Within r2SCAN, LiWN₂ (P6₃/mmc, No. 194) (remark: the magnetic order is undecided) is found to have a largest atomic magnetic moment of 0.16 μB, a spontaneous magnetization of 0.15 T and an absolute spin polarisation at the Fermi level of 51 %.
Ca₄Ni₃V(P₂O₇)₄ (P1, No. 1) was studied in r2SCAN+U (remark: the magnetic order is undecided), where its largest atomic magnetic moment equals 2.30 μB, its spontaneous magnetization equals 0.02 T and its energy of the lowest non-ferromagnetic order relative to the ferromagnetic state equals -2 meV per magnetic atom.